Formula & Case & Theory & Remark & Result \\
\hline
2×1-reconstructed Si(001) with rebonded SB steps, otherwise H-terminated & reaction SiH3CH3(g) → SiH3* + CH3* (dissociative adsorption) at the two atoms of the upper terrace's last dimer (bare Si and bare Si), 4.73 nm² cell & transition-state theory on rev-vdW-DF2//r2SCAN+rVV10 & r2SCAN+rVV10 missed its lab check on barriers; a bare dimer is flat rather than buckled in some state & log10 r (r in s⁻¹ per free site), from the gas phase at 1 Torr and 400 °C -5.0; log10 r (r in s⁻¹ per free site), from the gas phase at 1 Torr and 600 °C -3.4; log10 r (r in s⁻¹ per free site), from the gas phase at 1 Torr and 800 °C -2.4; log10 r (r in s⁻¹ per free site), from the gas phase at 1 Torr and 1000 °C -1.7; log10(k/s⁻¹) from the adsorbed state at 400 °C 3.6; log10(k/s⁻¹) from the adsorbed state at 600 °C 5.5 \\
Ge(100)-(2×1) surface with one OH and one H per dimer (all OH on the same side of the dimer row) & etch step (*Ge)2(*GeH)Ge(OH) + HF(g) → (*Ge)2(*GeH)GeF + H2O(g) (HF replacing OH), at the Ge that starts bonded to O at 1.80, Ge at 2.44, Ge at 2.45 and Ge at 2.52 Å, whose 1.80 Å bond breaks, 1.28 nm² cell & transition-state theory on rev-vdW-DF2//r2SCAN+rVV10 & r2SCAN+rVV10 missed its lab check on barriers & log₁₀ of the barrier-crossing rate (s⁻¹ per free site) from the gas phase at 250 °C and 1 Torr 4.4; log₁₀ of the barrier-crossing rate (s⁻¹ per free site) from the gas phase at 600 °C and 1 Torr 3.4; log10(k/s⁻¹) for barrier crossing from the adsorbed state at 25 °C 3.8; log10(k/s⁻¹) for barrier crossing from the adsorbed state at 250 °C 7.3; log10(k/s⁻¹) for barrier crossing from the adsorbed state at 600 °C 9.2 \\
SiO$_{2}$ (amorphous, OH coverage 4.1 nm⁻²) & reaction O-SiH2Me* + H2O → O-SiHMe(OH)* + H2 (co-reactant's ligand exchange; following O-H* + SiH3Me → O-SiH2Me* + H2; the grafted Si is bonded to one O of the surface), 1.45 nm² cell & transition-state theory on HSE06-D3(BJ)//r2SCAN+rVV10 with a ωB97M-V cluster correction & r2SCAN+rVV10 missed its lab check on barriers; one patch of a glass that a learned potential made & log10 of the barrier-crossing rate in s⁻¹ per vacant site from the gas phase at 100 °C and 1 Torr -10.3; log10 of the barrier-crossing rate in s⁻¹ per vacant site from the gas phase at 200 °C and 1 Torr -8.1; log10 of the barrier-crossing rate in s⁻¹ per vacant site from the gas phase at 300 °C and 1 Torr -6.7; log10 of the barrier-crossing rate in s⁻¹ per vacant site from the gas phase at 400 °C and 1 Torr -5.6; log10(k/s⁻¹) from the adsorbed state at 100 °C -7.0; log10(k/s⁻¹) from the adsorbed state at 200 °C -3.3 \\
β-Si$_{3}$N$_{4}$(0001) terminated with 6.0 NH$_{2}$ and 6.0 NH groups per nm² & reaction N-SiH2(NH2)* + NH3 → N-SiH(NH2)2* + H2 (co-reactant's ligand exchange; following N-H* + SiH2(NEt2)2 → N-SiH2(NEt2)* + HNEt2 and then N-SiH2(NEt2)* + NH3 → N-SiH2(NH2)* + HNEt2; the grafted Si is bonded to one NH of the surface), 1.50 nm² cell & transition-state theory on HSE06-D3(BJ)//r2SCAN+rVV10 & r2SCAN+rVV10 missed its lab check on barriers & log10 of the barrier-crossing rate in s⁻¹ per vacant site from the gas phase at 100 °C and 1 Torr -14.0; log10 of the barrier-crossing rate in s⁻¹ per vacant site from the gas phase at 200 °C and 1 Torr -10.7; log10 of the barrier-crossing rate in s⁻¹ per vacant site from the gas phase at 300 °C and 1 Torr -8.6; log10 of the barrier-crossing rate in s⁻¹ per vacant site from the gas phase at 400 °C and 1 Torr -7.1; log10(k/s⁻¹) from the adsorbed state at 100 °C -8.9; log10(k/s⁻¹) from the adsorbed state at 200 °C -4.7 \\